Simulation summary

At the DFT (PBE) level, ordered Cd0.5Hg0.5S0.5Te0.5(11-20) (P3m1, trigonal) (8.9 Å thick film) shows an electron affinity of 4.5 eV.